Computed values

DFT-PBE predicts that Al3P2As (P3m1) (-1% uniaxial strain along [0001]) has a total energy per atom referenced to zero strain of 0.952 meV atom⁻¹ and a stress along the uniaxial loading direction (positive for tension) of -1.384 GPa.

MACE-MPA-0 (machine-learned potential) gives gamma-titanium monoaluminide (-2% uniaxial strain parallel to [100]) a total energy per atom referenced to zero strain of 3.540 meV atom⁻¹ and a stress along the uniaxial loading direction (positive for tension) of -3.557 GPa.